Calculated properties

hydroxylated α-quartz SiO2(0001) with 9.7 geminal silanols per nm², etch step (*O)2SiF(OH) + H2O(g) → (*O)SiF(OH)2 + *OH (H2O breaking the Si-O back bond), 1.44 nm² cell | transition-state theory on rev-vdW-DF2//r2SCAN+rVV10 (remark: r2SCAN+rVV10 missed its lab check on barriers; a higher saddle may lie on the way) | log10 r (r in s⁻¹ per free site) from the gas phase at 1 Torr, 25 °C -15.3 | log10 r (r in s⁻¹ per free site) from the gas phase at 1 Torr, 250 °C -8.0 | log10 r (r in s⁻¹ per free site) from the gas phase at 1 Torr, 600 °C -3.9 | log10 k_ads→TS (s⁻¹) at 25 °C, adsorbed state as reactant -12.4 | log10 k_ads→TS (s⁻¹) at 250 °C, adsorbed state as reactant -2.0 | log10 k_ads→TS (s⁻¹) at 600 °C, adsorbed state as reactant 3.5
MoSi2 [I4/mmm], (112) face, outer planes as cut: Si/Si/Mo/Si at depths of 0.0/0.7/1.3/2.0 Å, axes: 3.2 × 3.2 × 7.9 Å | r2SCAN+rVV10//rev-vdW-DF2 (remark: not checked against measurements) | surface energy (at mid-range chemical potentials) 2.47 J m-2
a Si dangling bond (backed by one Ge, one O and one Si) near the interface of HfO2/SiO2 on Si0.75Ge0.25(001) strained to Si, 0.6 Å into the Si0.75Ge0.25 from interface 1, the upper (001) face of Si0.75Ge0.25 against SiO2, total charge 0, reaction: Si• + HCl → Si-Cl + H | LC-ωPBE (remark: one path at one site in one model; the molecule starts bonded to another atom; the released atom ends up bonded, not free; an end point may not be fully relaxed; not checked against measurements) | initial-state energy on the reaction path, measured from the bare neutral dangling bond and isolated HCl -0.48 eV
α-Al2O3, aluminum–oxygen divacancy (VAl–VO), charge -1 | r²SCAN (remark: such values missed their lab check) | initial-state O 1s core-level binding energy shift relative to the pristine crystal for an atom 3.0 Å from the defect center (higher value of 2 inequivalent site types at that distance) -0.09 eV | O 1s initial-state CLS (binding-energy scale, perfect-crystal reference) of one atom at a distance of 3.2 Å from the defect centre 0.25 eV | O 1s initial-state CLS (binding-energy scale, perfect-crystal reference) of one atom at a distance of 3.4 Å from the defect centre 0.32 eV
a-In–Ga–Zn–O with cation ratio In:Ga:Zn = 2:1:1, O atom (bonded to 3 In and 1 Ga; 2.72 Å from the defect) at an O vacancy (charge +2; the missing O was bonded to 1 In and 2 Ga; nearest metals In at 2.1 Å, Ga at 2.6 Å, Ga at 2.7 Å, Zn at 3.2 Å and In at 3.3 Å) | r²SCAN (remark: such values missed their lab check; a learned potential made the glass) | C_Q(¹⁷O) -1.39 MHz | ηQ 0.61
polar dissociation of an isolated H2CN molecule to CH2⁻ and N⁺ by electron impact, parent molecule: methaniminyl radical | ωB97M-V//ωB97X-D3(BJ) (remark: not checked against measurements) | thermodynamic threshold (T = 0 K) 20.37 eV
a-In–Ga–Zn–O with cation ratio In:Ga:Zn = 1:1:2, O atom (bonded to 3 In and 1 Zn at 2.01 to 2.19 Å), defect-free, quenched sample 3 | LAK on r2SCAN geometries (remark: such values missed their lab check; a learned potential made the glass) | C_Q(¹⁷O) -1.32 MHz
O-vacancy defect near the interface of an amorphous SiO2 film on amorphous InGaZnO4 (model #2), 5.7 Å into the amorphous SiO2 from interface 1, at a site bonded to 2 Si | HSE06 (remark: one site in one model) | total spin magnetic moment (q = 0) 0.00 μ_B | minimum silicon–silicon separation across the vacancy in the 0 charge state 2.37 angstrom
GaAs [F-43m], Fe on Ga's site at the Ga core of the 90° Shockley partial, Burgers vector 1/6⟨112⟩, line along ⟨110⟩, glide plane (111), core structure: glide set, with the double-period reconstruction, one defect per 16.0 Å of line | r²SCAN | distance between iron and its closest atom in the bulk, charge -1 2.42 angstrom | Löwdin atomic charge on Fe in the bulk (q = -1) 0.96 e | Hirshfeld magnetic moment of Fe in the bulk in charge state -1 3.33 μ_B
amorphous oxide of In and Ga in the atomic ratio 1:1, O atom (neighbours Ga at 1.89 Å (which has 5 O), In at 2.02 Å (6 O), In at 2.19 Å (5 O)), defect-free, quenched sample 1 | LAK ΔSCF on r2SCAN geometries (remark: not checked against measurements; a learned potential made the glass) | O 1s XPS binding energy shift vs. the mean over O atoms in the defect-free film -0.58 eV
gaseous Y(SH)2, name: bis(sulfanyl)yttrium | ωB97M-V without VV10//ωB97X-D3(BJ) | μ 3.25 D
a vacancy of Se beside a vacancy of Se across the layer in free-standing monolayer 1T-PtSe2 | dielectric-dependent range-separated hybrid r2SCAN (remark: an unsure charge correction; such values missed their lab check) | charge-state transition level (+2/+1) referenced to the VBM -0.06 eV | charge-state transition level (+2/+1) under the CBM 2.53 eV | (+2/+1) charge transition level relative to the vacuum level -6.50 eV
Cu2O(100) with 5.6 bridging OH/nm² (model of native copper oxide), reaction [C4H9O3P]H* + Ru(EtCp)2 → [C4H9O3P]Ru(EtCp)* + EtCpH (Ru(EtCp)2 = bis(ethylcyclopentadienyl)ruthenium) at a full inhibitor layer of butylphosphonic acid (bound by BuPO3H2 + OH* → PC4H10O3* + H2O; 5.6 per nm²), 1.43 nm² cell | r2SCAN+rVV10 (remark: not checked against measurements; a surface atom is drawn up, over an unknown barrier; from a constrained structure, not a true saddle) | apparent activation energy relative to the separated reactants 8.02 eV
amorphous InGaZnO4 (a-InGaZnO4), In atom (bonded to 5 O at 2.07 to 2.22 Å), defect-free, quenched sample 4 | HSE06 on r2SCAN geometries (remark: such values missed their lab check, which had only other elements; a learned potential made the glass; the sign means little, as η is near 1) | C_Q(¹¹⁵In) 266 MHz
the gas-phase dissociative electron attachment e⁻ + Et2O → CH3CH2OCH2⁻ + CH3, parent molecule: diethyl ether | B2GP-PLYP-D3(BJ)//ωB97X-D3(BJ) (remark: not checked against measurements) | thermodynamic threshold (T = 0 K) 3.77 eV
alpha-AlF3 [R-3c], Ge on Al's site | HSE06 (remark: this method missed its lab check) | maximum stable charge state 1 e | lowest stable net charge -1 e
fcc Ir Σ5 (210)[001] symmetric tilt grain boundary with Mn segregant, substituting for Ir, 1.21 solute atoms per nm² | r2SCAN + Landauer transport (remark: this method missed its lab check on pure metals' clean boundaries; what a magnetic solute adds depends strongly on the functional; may not be converged) | RA of the spin-up channel alone 1.01 fΩ m² | RA_↓ 1.04 fΩ m²
Mn at the Σ11 (113)[1-10] symmetric tilt grain boundary in fcc Rh, substituting for Rh, 8.35 solute atoms per nm² | LDA | moment on the Mn solute atom 2.65 μ_B
H/Si(110) at a coverage of one H on every top-layer Si atom, etch step (*Si)(*SiH)2SiH + H2O(g) + H2O(g) → (*Si)(*SiH)2Si(OH) + H2(g) + H2O(g) (H2O replacing H, with a second H2O as the proton's relay), 1.25 nm² cell | RPBE//r2SCAN+rVV10 (remark: not checked against measurements) | E_coads (both molecules before reaction, negative when bound) -0.09 eV | ΣE(isolated products) − ΣE(isolated reactants) -0.37 eV | energy of reaction from infinitely separated reactants to surface-bound products prior to desorption -0.41 eV | energy required to desorb both gaseous products 0.04 eV
3C-SiC [F-43m], O on C's site, in its lowest form at each charge | DD-r2SCAN (remark: not checked against measurements) | one third of the trace of the isotropic elastic dipole tensor, Tr(P)/3, in the +2 charge state with the Fermi energy at the valence-band edge (positive if the defect expands the lattice) -2.4 eV
TiN(111) with a full monolayer of O at the next-layer N lattice sites and 1/3 ML H bonded to O, reaction O-H* + RuCpEt(CO)2 → O-RuEt(CO)2* + CpH (RuCpEt(CO)2 = dicarbonyl(cyclopentadienyl)(ethyl)ruthenium), 0.93 nm² cell, gas at 10 Pa | transition-state theory on rev-vdW-DF2//r2SCAN+rVV10 (remark: this method missed its lab check on sticking probabilities; from a constrained structure, not a true saddle; with estimated vibrations) | log10 of the site-normalised net rate (s⁻¹) at 150 °C, parallel reactions not considered -13.5 | log10 of the site-normalised net rate (s⁻¹) at 250 °C, parallel reactions not considered -11.4 | log10 of the site-normalised net rate (s⁻¹) at 350 °C, parallel reactions not considered -10.0 | log10 of the site-normalised net rate (s⁻¹) at 450 °C, parallel reactions not considered -8.9
bare AlN(10-10), surface N atom (bonded to H and 3 Al; level with the adsorbate-free surface's top heavy atom) beside reacted iPrOH (split into C3H7O (on Al) and H (on N)), coverage 1.08 per nm² | PBEsol ΔSCF on r2SCAN+rVV10 geometries (remark: its lab check passed, but had no case like this; other products may be lower) | N 1s core ionization energy (relative to the vacuum level of the surface with no adsorbate, calibrated using one experimental peak) 402.31 eV | N 1s relative binding energy (substrate line set to zero) 0.96 eV
BiBa2 [I4/mmm], r2SCAN structure | r²SCAN (remark: without dispersion, so weakly bound layers or chains may lie too far apart) | ballistic conductance per unit area across the (001) plane 0.0315 ×10¹⁵ S/m² | ballistic conductance per unit area across the (100) plane 0.169 ×10¹⁵ S/m² | ballistic conductance per unit area across the (110) plane 0.153 ×10¹⁵ S/m² | ballistic conductance per unit area across the (101) plane 0.163 ×10¹⁵ S/m² | ballistic conductance per unit area across the (111) plane 0.151 ×10¹⁵ S/m²
h-BN [P6_3/mmc], Fe substitutional on B (FeB) | r2SCAN+rVV10 | Fe–N nearest-neighbour bond length for charge 0 1.83 angstrom | Fe dopant offset from the lattice site at q = 0 1.08 angstrom | Fe–N nearest-neighbour bond length for charge -1 1.87 angstrom | Fe dopant offset from the lattice site at q = -1 1.27 angstrom | Fe–N nearest-neighbour bond length for charge -2 1.92 angstrom | Fe dopant offset from the lattice site at q = -2 1.46 angstrom